Computed values

## Zr2VS6 (P-31m, #162)
HSE06+D3(BJ) results
net spin moment: 0.11 Bohr magnetons per atom

## InLiTe2 (P-3m1, #164)
GW (G0W0@HSE06) results
calculated minimum vertical band gap: 1.698 eV
experiment: InLiTe2 (tetragonal, I-42d): band gap = 1.5 eV (direct)

## GaPt2TiSr (I-4m2, #119), -1% biaxial strain in the (001) plane
HISS results
DOS near EF (about ±0.2 eV): 0.679 states/eV per atom
strain energy Es: 1.679 meV/atom
⟨σ∥⟩ (tension positive): -1.131 GPa

## Ga3NP2 (I-4m2, #119), -2% uniaxial strain along [001]
HSE06 results
calculated E_gap: 1.24 eV

## SrAg2Se2 (P-3m1)
HSE06 results
bulk modulus B0: 50 GPa

## HgZnCd2Be2S6 (Cm, #8), +2.25% shear strain between [100] and [010]
PBEsol results
remark: without LO-TO splitting
highest-frequency Γ mode without LO–TO splitting: 598 cm-1

## tetragonal NbKO3, -3% uniaxial strain along [001]
r²SCAN results
remark: doubtful: two programs disagree under PBEsol
lowest q = 0 optical phonon frequency ν_opt (minus sign if imaginary): -193.9 cm-1

## Heusler AlCo2Ta, -2.25% biaxial strain in the (001) plane, other dimensions held
PBEsol+DMFT results
calculated E_gap: 0.00 eV